Computed values

Q: What does AM05 give for In$_{2}$Sb$_{4}$O$_{8}$BrCl [#139]?
A: The hole conductivity effective mass (directional harmonic mean) is 0.687 m_e.

Task: estimate the PBEsol result for BaC4O4 [I41/amd] (remark: doubtful).
Answer: hole conductivity effective mass (directional harmonic mean) 2.403 m_e

Task: estimate the r2SCAN result for SrFe$_{2}$O$_{6}$ [#193] (remark: not the ground state).
Answer: hole conductivity effective mass (directional harmonic mean) 1.455 m_e, Voigt–Reuss–Hill shear modulus 48.33 GPa, VRH Young's modulus 127.1 GPa, elastic modulus C$_{11}$ 216.2 GPa, elastic modulus C$_{12}$ 105.3 GPa and elastic modulus C$_{13}$ 69.49 GPa

Task: estimate the rVV10 result for SnH$_{2}$Br$_{2}$ [#15] (remark: doubtful).
Answer: hole conductivity effective mass (directional harmonic mean) 1.674 m_e

Q: What does PBEsol give for TaNb$_{2}$BiO$_{10}$ [#8] (external pressure of 8 GPa)?
A: The hole conductivity effective mass (directional harmonic mean) is 1.841 m_e.

Q: What does r2SCAN+D3(BJ) give for C5FeO5 [C2/c] (+2% biaxial strain in the (001) plane) (remark: doubtful: two programs disagree under rVV10)?
A: The hole conductivity effective mass (directional harmonic mean) is 6.936 m_e.

Task: estimate the LDA result for C$_{14}$H$_{8}$S$_{2}$ [#14] (fixed C$_{14}$H$_{8}$Se$_{2}$ cell).
Answer: hole conductivity effective mass (directional harmonic mean) 4.540 m_e

Q: What does r2SCAN+D3(BJ) give for C$_{4}$H$_{10}$N$_{4}$Se$_{2}$ [#2] (external pressure of 4 GPa) (remark: doubtful: the cell isn't fully relaxed)?
A: The hole conductivity effective mass (directional harmonic mean) is 1.458 m_e.

Task: estimate the LDA result for C$_{2}$H$_{6}$N$_{4}$Se$_{2}$ [#14].
Answer: hole conductivity effective mass (directional harmonic mean) 1.329 m_e

Q: What does TPSS give for WMoO6 [Cmmm] (remark: doubtful: the gap is so narrow that the bands may be inverted)?
A: The hole conductivity effective mass (directional harmonic mean) is 1.942 m_e.

Task: estimate the vdW-DF-cx result for Li$_{2}$HCl [#166] (+3% (0001) biaxial strain, out-of-plane dimension fixed) (remark: doubtful).
Answer: hole conductivity effective mass (directional harmonic mean) 0.870 m_e

Task: estimate the PBEsol+D3(BJ) result for SbGaS$_{2}$Se [#36].
Answer: hole conductivity effective mass (directional harmonic mean) 0.964 m_e

Q: What does r2SCAN give for BaSr$_{2}$Zn$_{3}$O$_{6}$ [#5] (remark: doubtful)?
A: The hole conductivity effective mass (directional harmonic mean) is 2.438 m_e.

Task: estimate the mBJ result for MoCl$_{6}$ [#162] (external pressure of 2 GPa).
Answer: hole conductivity effective mass (directional harmonic mean) 2.042 m_e

Task: estimate the PBEsol result for PbSrSc$_{4}$O$_{8}$ [#162] (remark: doubtful).
Answer: hole conductivity effective mass (directional harmonic mean) 3.322 m_e

Q: What does LDA give for ScOI [#12] (-1% (100) biaxial strain)?
A: The hole conductivity effective mass (directional harmonic mean) is 0.695 m_e.

Q: What does r2SCAN give for LaTlInSbSe$_{4}$ [#10] (remark: doubtful: the gap is so narrow that the bands may be inverted)?
A: The hole conductivity effective mass (directional harmonic mean) is 0.335 m_e.

Q: What does optB88-vdW give for SnHg$_{4}$SeTe$_{4}$ [#44]?
A: The hole conductivity effective mass (directional harmonic mean) is 1.621 m_e.

Task: estimate the PBEsol result for Mg2GeO4 [Fd-3m] (at 5 GPa) (remark: doubtful).
Answer: hole conductivity effective mass (directional harmonic mean) 0.900 m_e

Q: What does r2SCAN+rVV10 give for PdS2Br6 [P-1] (at 2 GPa) (remark: doubtful)?
A: The hole conductivity effective mass (directional harmonic mean) is 0.678 m_e.

Q: What does HSE06+D3(BJ) give for C10H14O4Pt [P-1] (at 4 GPa) (remark: doubtful)?
A: The hole conductivity effective mass (directional harmonic mean) is 1.272 m_e.

Q: What does rVV10 give for C$_{6}$H$_{8}$B$_{2}$Te$_{4}$ [#2] (external pressure of 2 GPa)?
A: The hole conductivity effective mass (directional harmonic mean) is 0.886 m_e.

Q: What does r2SCAN give for InGa$_{6}$P$_{3}$As$_{4}$ [#160] (+1% (0001) biaxial strain)?
A: The hole conductivity effective mass (directional harmonic mean) is 0.173 m_e, the E$_{strain}$ is 2.294 meV per atom and the average in-plane stress (tensile positive) is 1.698 GPa.

Task: estimate the PBEsol result for Na$_{3}$GaI$_{4}$ [#139].
Answer: hole conductivity effective mass (directional harmonic mean) 0.305 m_e